compound & symmetry & theory & bulk modulus B_0 [GPa] \\
\hline
Co2ScCP & Cmcm & r2SCAN & 203 \\
Bi2GdO4I & P4/mmm & r2SCAN & 71 \\
Zn5Al3 & Cmmm & r2SCAN & 88 \\
PtRhCo & I4mm & r2SCAN & 239 \\
Ti4MgS8 & R-3m & r2SCAN & 52 \\
InPd2Mg & Cmcm & r2SCAN & 120 \\
GeSbS & Pnna & r2SCAN+rVV10 & 21 \\
LiCsN2H4S2O6 & P-1 & r2SCAN & 19 \\
GaBa2Se4 & P21/c & r2SCAN+rVV10 & 36 \\
SnHg2SiP4 & I-4 & r2SCAN & 74 \\
Y8Mg2In & C2/m & r2SCAN & 44 \\
Ba6Sb3O2 & I4/mmm & r2SCAN+rVV10 & 37 \\
La2B3C2 & P2/m & r2SCAN & 88 \\
Zn5AgY6 & Cmmm & r2SCAN & 66 \\
HfZrNi4 & F-43m & r2SCAN & 188 \\
NbTi2B6 & P6/mmm & r2SCAN & 274 \\
V4AgGaC2 & P-6m2 & r2SCAN & 176 \\
La6Ge2TeSe3 & C2/m & r2SCAN+rVV10 & 66 \\
FeSr2TeO6 & P-1 & r2SCAN+U & 135 \\
Ga2Ag3Sr & P6/mmm & r2SCAN & 67 \\
MoTa8 & I4/mmm & r2SCAN & 210 \\
ScOI & C2/m & r2SCAN+rVV10 & 37 \\
Ru2BaGe2 & Fddd & r2SCAN & 104 \\
AlY4Te3 & Cmmm & r2SCAN+rVV10 & 60 \\
Fe2Si3 & P-3m1 & r2SCAN & 226 \\
Rh2SbAs & Pmn21 & r2SCAN & 159 \\
BiTeSe & C2/m & r2SCAN+rVV10 & 30 \\
Sr4BiTe3 & Pm-3m & r2SCAN+rVV10 & 34 \\
In3VTi4 & P4/mmm & r2SCAN & 110 \\
Mg2MnO4 & Cmmm & r2SCAN+U & 134 \\
HfMoCr & Imma & r2SCAN & 154 \\
GaPt2Y2 & C2/c & r2SCAN & 115 \\